Simulation summary

Mg_5 cluster supported on a MoTe2 monolayer, most favorable stacked or standing-up configuration by r2SCAN+rVV10 → shortest Mg-Mg distance within the cluster 2.91 Å, shortest distance to a surface Te atom 2.91 Å, net Bader charge on the cluster 2.45 e, net Hirshfeld spin moment on the cluster 0.7 μB, adhesion energy against the free cluster frozen in this shape (positive if bound) 1.98 eV
Mg_3/RuO2(110) (clean surface), most stable flat-lying geometry by GGA-PBEsol (remark: the slab's magnetism may be an artefact) → shortest Mg-Mg distance within the cluster 3.16 Å, shortest distance to a surface O atom 2.00 Å, net Hirshfeld spin moment on the cluster 0.0 μB, adhesion energy against the free cluster frozen in this shape (positive if bound) 8.70 eV
Mg_3/AlN(10-10) (clean surface), most favorable stacked or standing-up configuration by r2SCAN+rVV10 → shortest Mg-Mg distance within the cluster 2.93 Å, shortest distance to a surface N atom 1.99 Å, net Hirshfeld spin moment on the cluster 0.2 μB, adhesion energy against the free cluster frozen in this shape (positive if bound) 4.42 eV
a 6-atom Mg cluster on bare β-Si3N4(0001), lowest heaped or upright form by r2SCAN+rVV10 (remark: an atom lies within the surface; the surface is metastable, as it has a lower form) → shortest Mg-Mg distance within the cluster 3.13 Å, shortest distance to a surface N atom 2.05 Å, net Hirshfeld spin moment on the cluster 0.0 μB, adhesion energy against the free cluster frozen in this shape (positive if bound) 16.90 eV
a 2-atom Mg cluster on bare GaAs(110), lowest heaped or upright form by r2SCAN+rVV10 → shortest Mg-Mg distance within the cluster 3.05 Å, shortest distance to a surface Ga atom 2.62 Å, net Bader charge on the cluster 1.38 e, net Hirshfeld spin moment on the cluster 0.0 μB, adhesion energy against the free cluster frozen in this shape (positive if bound) 2.03 eV
6-atom Mg cluster on a single sheet of h-BN, most favorable stacked or standing-up configuration by r2SCAN+rVV10 → shortest Mg-Mg distance within the cluster 2.92 Å, shortest distance to a surface N atom 2.67 Å, net Bader charge on the cluster 0.21 e, net Hirshfeld spin moment on the cluster 0.0 μB, adhesion energy against the free cluster frozen in this shape (positive if bound) 0.63 eV
Mg_6 cluster adsorbed on the α-cristobalite SiO2(101) surface at a coverage of 4.9 single silanols/nm², most favorable stacked or standing-up configuration by r2SCAN+rVV10 (remark: may include a change of the surface itself) → shortest Mg-Mg distance within the cluster 2.91 Å, shortest distance to a surface O atom 2.15 Å, net Bader charge on the cluster 0.64 e, net Hirshfeld spin moment on the cluster 0.0 μB, adhesion energy against the free cluster frozen in this shape (positive if bound) 1.62 eV